Calculated properties

* free-standing (101) slab of tetragonal (P42/nmc) HfO$_2$ with 6 cation layers, indexed on a 3.6 × 3.6 × 5.2 Å cell, bare, doped with 2 In for Hf and 1 O vacancy per 45 Å² cell, dopants in the middle layers: r2SCAN+rVV10 (remark: not checked against measurements; the doped film is only metastable) mean effective coordination number (ECoN) of In 6.25, avg. bond length (In) 2.201 Å, average q$_{Bader}$(In) 1.99 e, closest In···In contact distance 3.57 Å, distance from the O vacancy to the nearest In atom 2.18 Å, mean bond-vector change far from the dopant atoms 0.13 Å